| Formula | System | Method | Formation energy [eV/atom] |
|---|---|---|---|
| tin(IV) sulfide | sheet | PBE | -0.37 |